Calculated properties

Calculations on a neutral Se-on-Si antisite defect (SeSi) (next to 2 Se and 2 Si) in a sheet of Si2Se (24 atoms per supercell) with DFT-LDA (remark: doubtful) yield a CBM depth below vacuum of 4.66 eV.
With HSE06 hybrid DFT, we obtain for the (001) surface of Ba2CuP2O8 (C2/m) (6.6 Å film) (remark: not the ground state) a CBM depth below vacuum of 3.01 eV.
Calculations on an isolated sheet of monoclinic SnSSe (C2/c) (layer count 3) with HSE06+D3 yield a CBM depth below vacuum of 5.00 eV.
Calculations on the orthorhombic MnCuSrSe3 (110) surface (Cmcm) (d_slab = 3.7 Å) with HSE06 hybrid DFT yield a CBM depth below vacuum of 4.70 eV.
Calculations on the (100) surface of RbMgMnCl6 (C2) (13.0 Å film) with MS1 yield a CBM depth below vacuum of 5.91 eV.
With mBEEF, we obtain for the monoclinic CdMgSSe (010) surface (Pm) (d_slab = 14.6 Å) a CBM depth below vacuum of 3.82 eV.
Calculations on the monoclinic Ta2S3 (110) surface (P21/m) (d_slab = 11.4 Å) with HSE03 (remark: doubtful: this k-mesh is coarse for a metal) yield a CBM depth below vacuum of 3.30 eV.
Calculations on the orthorhombic silver aluminum sulfide (100) surface (Pna21) (d_slab = 9.9 Å) with r²SCAN+D4 yield a CBM depth below vacuum of 3.92 eV.
Calculations on the (010) surface of Sr2ZrO4 (Pbam) (15.3 Å film) with GGA-PBEsol yield a CBM depth below vacuum of 1.31 eV.
With HSE06+D3(BJ), we obtain for a sheet of Te2SeO7 (Pmn21) (2 layers) a CBM depth below vacuum of 4.58 eV.
Calculations on the (001) surface of scheelite LuNbO4 (I41/a) (5.4 Å film) with r2SCAN meta-GGA yield a CBM depth below vacuum of 3.01 eV.
With vdW-DF2, we obtain for the tetragonal AgCaAsO4 (100) surface (I-4) (d_slab = 11.1 Å) a CBM depth below vacuum of 4.18 eV.
With rev-vdW-DF2, we obtain for an isolated sheet of orthorhombic GaInSe2 (Imm2) (1-layer-thick film) a CBM depth below vacuum of 4.49 eV.
With HISS, we obtain for the monoclinic Na5Cl4Br (010) surface (C2/m) (d_slab = 6.0 Å) a CBM depth below vacuum of 1.66 eV.
Calculations on the monoclinic AlBN2 (010) surface (Pc) (d_slab = 11.3 Å) with HSE06 hybrid DFT yield a CBM depth below vacuum of 1.57 eV.
Calculations on a sheet of TiSn4S5Se5 with DFT-LDA yield a CBM depth below vacuum of 5.87 eV.
With r2SCAN meta-GGA, we obtain for the (100) surface of Na2CrO4 (I-42m) (8.3 Å film) a CBM depth below vacuum of 4.24 eV.
Calculations on the (11-20) surface of KLi2As (R-3m) (11.0 Å film) with HSE06 hybrid DFT yield a CBM depth below vacuum of 2.96 eV.
With r2SCAN meta-GGA, we obtain for the orthorhombic lithium oxide (010) surface (Pnma) (d_slab = 7.7 Å) a CBM depth below vacuum of 0.97 eV.
With PBEsol+D3(BJ), we obtain for a (11-20) film of LiSn3BiTe5 (about 9 Å thick (on the ordered crystal's own axes), with Pb for the outermost Sn) a CBM depth below vacuum of 3.75 eV.
Calculations on a sheet of Bi5SbSe3Te6 (Cm) (2 layers) with rVV10 (remark: doubtful) yield a CBM depth below vacuum of 5.07 eV.
With GGA-PBEsol, we obtain for the cubic thorium disulfide (311) surface (Fm-3m) (d_slab = 11.9 Å) a CBM depth below vacuum of 3.32 eV.
Calculations on the (001) surface of wolframite-type FeMoO4 (P2/c) (7.3 Å film) with r2SCAN meta-GGA yield a CBM depth below vacuum of 5.54 eV.
With HSE06 hybrid DFT, we obtain for the tetragonal AlInS2 (100) surface (I4/mcm) (d_slab = 11.7 Å) a CBM depth below vacuum of 5.05 eV.
Calculations on the hexagonal Au2Sr2PAs (11-20) surface (P-6m2) (d_slab = 8.8 Å) with HSE06 hybrid DFT yield a CBM depth below vacuum of 2.91 eV.
Calculations on the tetragonal CaSr2BaSb2O (100) surface (I4mm) (d_slab = 9.9 Å) with r2SCAN meta-GGA yield a CBM depth below vacuum of 1.91 eV.
Calculations on the cubic IrAsTe (001) surface (P213) (d_slab = 9.2 Å) with mBEEF yield a CBM depth below vacuum of 4.95 eV.
Calculations on the monoclinic KCl2 (010) surface (C2/m) (d_slab = 8.6 Å) with r2SCAN meta-GGA yield a CBM depth below vacuum of 4.11 eV.
Calculations on the tetragonal NiSrSiN (100) surface (P4/nmm) (d_slab = 3.7 Å) with HSE06 hybrid DFT (remark: doubtful) yield a CBM depth below vacuum of 2.32 eV.
Calculations on the monoclinic AlInTe3 (001) surface (P21/c) (d_slab = 11.1 Å) with HSE06 hybrid DFT yield a CBM depth below vacuum of 4.08 eV.
With rVV10, we obtain for an isolated sheet of trigonal InGeS3 (P-31m) (layer count 4) a CBM depth below vacuum of 5.39 eV.
Calculations on the tetragonal rubidium calcium chloride (100) surface (P4/mbm) (d_slab = 11.1 Å) with DFT-LDA yield a CBM depth below vacuum of 2.69 eV.